First-principles data

We ran HSE06 on magnesium chromite (MgCr$_{2}$O$_{4}$) in #227 (temperature: 600) and found that its four-phonon scattering rate normalized to the total rate for heat-carrying phonons at 600 K (BTE at the HSE06 level) is 6.6 % and its Λ$_{50}$ at 600 K (phonon BTE, HSE06) is 90.4 nm.